DFT results

## LiCd2InS4 in I-42m, #121, (1 1 0) surface
r2SCAN meta-GGA results
specific surface energy: 0.52 J/m²

## Dy3Cu2Ga3 in Cmcm, #63, (0 0 1) surface
r2SCAN meta-GGA results
specific surface energy: 1.25 J/m²